* Zr2CN [R-3m]: DFT (r2SCAN) atomic volume 12.6 Å³ per atom
* tetragonal Co1 Mn3 Pr2 Si4 [P-4m2]: DFT (r2SCAN) (remark: 4f moments left out) site magnetic moment (max.) 3.56 μ_B, saturation magnetisation μ_0M_s 0.29 T, absolute spin polarisation at the Fermi level 26 %, energy of the lowest non-ferromagnetic order relative to the ferromagnetic state -104 meV per magnetic atom
* YHfNi [P4/nmm]: DFT (r2SCAN) density ρ 8.40 g/cc, decomposition energy (negative if stable) 18 meV atom⁻¹, E<sub>coh</sub> per atom 5.36 eV atom⁻¹, density of states at the Fermi energy 0.97 per eV per atom
* wurtzite indium(III) phosphide [P6<sub>3</sub>mc]: the RPA on a second structure type (on r2SCAN's orbitals) relative energy of the rocksalt phase in the random-phase approximation 244 meV atom⁻¹